Calculated properties

Task: estimate the r²SCAN result for Rh4TiMg3 in R-3m, No. 166.
Answer: product of resistivity and electron mean free path along the least favourable axis 12.6 ×10⁻¹⁶ Ω m²

Task: estimate the r2SCAN+U+rVV10 result for FeFr3Br5 in Ibam, No. 72.
Answer: unsigned on-site spin magnetic moment (Fe, w/ SOC) 3.54 μ_B and spin contribution to the total magnetic moment with SOC 4.00 μB per formula unit